Computed values

- intermetallic Mg$_{3}$Zr$_{4}$, (101)-oriented slab, about 9 Å thick ({771} on the underlying cubic axes), with Li for the outermost Mg: DFT-HSE06 work function Φ 3.3 eV
- intermetallic WNi$_{2}$, (110)-oriented slab, about 11 Å thick ({111} on the underlying cubic axes), with Fe for the outermost Ni: PBEsol+DMFT maximum PM-phase persistent d-shell moment 1.080 μ_B, maximum equal-time d-shell moment 2.076 μ_B, mass enhancement m*/m 2.044